crystal & system & theory & remark & shortest bond from adsorbate S to surface Nb [Å] \\
\hline
EtSH adsorbed on bare Nb(110) & coverage 0.81 per nm², intact & vdW-DF2 & at best metastable, as a reacted form is lower in r2SCAN+rVV10 & 2.62 \\